crystal & symmetry & functional & result \\
\hline
LaAlSe2 & Pm & r²SCAN & magnitude of C_Q(Al) 13.0 MHz; position of the highest-frequency peak in the aluminum NQR spectrum 3.85 MHz \\
La2Pd6Zn & P-3m1 & r²SCAN & magnitude of C_Q(Pd) 199 MHz; position of the highest-frequency peak in the palladium NQR spectrum 54.9 MHz; principal component of the electric field gradient at the zinc site -5.32 ×10²¹ V/m²; EFG asymmetry parameter η at the Zn site 0.00; magnitude of C_Q(Zn) 15.7 MHz; position of the highest-frequency peak in the zinc NQR spectrum 4.71 MHz \\
Cs2U(BO3)2 & R-3m, No. 166 & r2SCAN+U & magnitude of C_Q(B) 2.59 MHz; position of the highest-frequency peak in the boron NQR spectrum 1.30 MHz; principal component of the electric field gradient at the oxygen site -6.29 ×10²¹ V/m²; EFG asymmetry parameter η at the O site 0.71; magnitude of C_Q(O) 3.89 MHz; position of the highest-frequency peak in the oxygen NQR spectrum 1.08 MHz \\
Rh3InAl2 & P4/mmm & r²SCAN & magnitude of C_Q(Al) 0.310 MHz; position of the highest-frequency peak in the aluminum NQR spectrum 0.093 MHz \\
thenardite-type cadmium orthosilicate & - & r²SCAN & magnitude of C_Q(O) 2.75 MHz; position of the highest-frequency peak in the oxygen NQR spectrum 0.785 MHz \\
C14H18N2Ni2O14 & P-1, No. 2 & r2SCAN+U+rVV10 & magnitude of C_Q(Ni) 14.9 MHz; position of the highest-frequency peak in the nickel NQR spectrum 7.44 MHz \\
SrNiHfS3 & P2_1/m, No. 11 & r²SCAN & magnitude of C_Q(Ni) 8.09 MHz; position of the highest-frequency peak in the nickel NQR spectrum 4.05 MHz; principal component of the electric field gradient at the hafnium site -9.49 ×10²¹ V/m²; EFG asymmetry parameter η at the Hf site 0.81; magnitude of C_Q(Hf) 773 MHz; position of the highest-frequency peak in the hafnium NQR spectrum 154 MHz \\
Sc2GeSe & R-3m, No. 166 & r²SCAN & magnitude of C_Q(Ge) 6.31 MHz; position of the highest-frequency peak in the germanium NQR spectrum 1.05 MHz; principal component of the electric field gradient at the selenium site -0.90 ×10²¹ V/m²; EFG asymmetry parameter η at the Se site 0.00 \\
Mn2NbAl & P4/mmm, No. 123 & r²SCAN & magnitude of C_Q(Nb) 15.3 MHz; position of the highest-frequency peak in the niobium NQR spectrum 2.55 MHz; principal component of the electric field gradient at the aluminum site 1.65 ×10²¹ V/m²; EFG asymmetry parameter η at the Al site 0.00; magnitude of C_Q(Al) 5.84 MHz; position of the highest-frequency peak in the aluminum NQR spectrum 1.75 MHz \\
ordered ZrNi2Ga0.5Al0.5 & P-3m1, No. 164 & r²SCAN & magnitude of C_Q(Ga) 44.7 MHz; position of the highest-frequency peak in the gallium NQR spectrum 22.4 MHz; principal component of the electric field gradient at the aluminum site 3.87 ×10²¹ V/m²; EFG asymmetry parameter η at the Al site 0.00; magnitude of C_Q(Al) 13.7 MHz; position of the highest-frequency peak in the aluminum NQR spectrum 4.12 MHz \\
CeNiRuGe2 & P4/nmm & r²SCAN & magnitude of C_Q(Ru) 92.5 MHz; position of the highest-frequency peak in the ruthenium NQR spectrum 27.7 MHz \\
CsBiCuBr5 & C2/c, No. 15 & r2SCAN+rVV10 & magnitude of C_Q(Bi) 164 MHz; position of the highest-frequency peak in the bismuth NQR spectrum 27.1 MHz; principal component of the electric field gradient at the copper site -0.37 ×10²¹ V/m²; EFG asymmetry parameter η at the Cu site 0.57; magnitude of C_Q(Cu) 1.98 MHz; position of the highest-frequency peak in the copper NQR spectrum 1.04 MHz \\